First-principles data

a-SiO2 surface at a coverage of 4.1 OH/nm², band of the scissor of CH2 bonded to C and N (mixed with the antisymmetric deformation of CH3 bonded to C; antisymmetric deformation of CH3 bonded to N; the lower in wavenumber of 2 such; one mode per cell) at the reacting site before the step O-H* + (O)2Hf(NEtMe)2* → (O)3Hf(NEtMe)* + HNEtMe (earlier: Hf(NEtMe)4 binds at O-H and loses NEtMe as HNEtMe, then the grafted group loses NEtMe as HNEtMe to another O-H), supercell cross-section 1.5 nm²; rev-vdW-DF2 (remark: not checked against measurements; one small patch, and a learned potential made the glass); IR intensity per cell with the field normal to the surface: 0.5 km/mol